{"formula": "(100)-oriented tetragonal MgInAl surface", "sg": "P4/nmm, tetragonal", "case": "t_film = 7.7 Å", "xc": "DFT (PBEsol)", "remark": "doubtful", "density of states within about 0.2 eV of the Fermi energy [states/eV per atom]": 0.530}
{"formula": "(100)-oriented tetragonal LaZnNiGe2 surface", "sg": "I-4m2, tetragonal", "case": "t_film = 6.2 Å", "xc": "r2SCAN meta-GGA", "remark": "doubtful", "density of states within about 0.2 eV of the Fermi energy [states/eV per atom]": 0.556}